Simulation summary

Compound; Symmetry; System; Theory; Isotropic average of the lattice thermal conductivity κ_l at room temperature from MLP-based BTE calculations [W m⁻¹ K⁻¹]; Lattice thermal conductivity along the most conductive direction at room temperature from the Boltzmann transport equation with a machine-learned potential [W m⁻¹ K⁻¹]; MLIP-BTE phonon thermal conductivity at room temperature, minimised over all directions [W m⁻¹ K⁻¹]; max-to-min anisotropy ratio of the phonon thermal conductivity at room temperature from BTE calculations with a machine-learned force field; MLIP-BTE average κ_lat at room temperature with no isotope scattering [W m⁻¹ K⁻¹]; Mode-averaged relative phonon linewidth ⟨Γ/ω⟩ (MLFF + BTE, 300 K) [%]
LaAuO2; R-3m, #166; temperature: 300; Boltzmann equation in PET-MAD (on a structure that the potential relaxed and DFT didn't); 9.80; 11.40; 9.10; 1.25; 9.80; 2.5
KBaSb; P63/mmc, #194; temperature: 300; Boltzmann equation in PET-MAD, on a structure that the potential relaxed and DFT didn't; 1.01; 1.14; 0.94; 1.21; 1.01; 3.6
BiGa4AsTe4; P3m1, #156; temperature: 300; Boltzmann equation in PET-MAD (on a structure that the potential relaxed and DFT didn't); 13.50; 20.00; 0.40; 54.67; 14.10; 0.6
Rb2Se3; Cmc21, #36; temperature: 300; Boltzmann equation in PET-MAD, on a structure that the potential relaxed and DFT didn't; 0.56; 0.64; 0.52; 1.24; 0.57; 4.0
PtHfSe4; P-3m1, #164; temperature: 300; Boltzmann equation in PET-MAD, on a structure that the potential relaxed and DFT didn't; 15.67; 23.14; 0.74; 31.33; 16.10; 1.3
ScGaF6; R-3; temperature: 300; Boltzmann equation in PET-MAD (on a structure that the potential relaxed and DFT didn't); 5.10; 6.20; 4.60; 1.34; 5.10; 2.9
AgCu2PSe3S; Pmn21, #31; temperature: 300; Boltzmann equation in PET-MAD, on a structure that the potential relaxed and DFT didn't; 0.55; 0.63; 0.47; 1.33; 0.55; 7.7
M-fergusonite lutetium orthoniobate; -; temperature: 300; Boltzmann equation in PET-MAD, on a structure that the potential relaxed and DFT didn't; 4.97; 5.72; 3.97; 1.44; 4.97; 2.5
CaAl2ThO6; Pmn21; temperature: 300; Boltzmann equation in PET-MAD, on a structure that the potential relaxed and DFT didn't; 5.21; 5.96; 4.84; 1.23; 5.22; 2.2
caesium uranate; I4/mmm, #139; temperature: 300; Boltzmann equation in PET-OMat, on a structure that the potential relaxed and DFT didn't; 3.11; 4.24; 0.83; 5.11; 3.12; 3.3
YSbO4; P2/c, #13; temperature: 300, grain: 20; Boltzmann equation in PET-MAD, on a structure that the potential relaxed and DFT didn't; 6.91; 7.76; 5.39; 1.44; 6.92; 1.6
Ba3GeTe; Pnma, #62; temperature: 300; Boltzmann equation in PET-MAD, on a structure that the potential relaxed and DFT didn't; 0.68; 0.91; 0.52; 1.76; 0.69; 3.1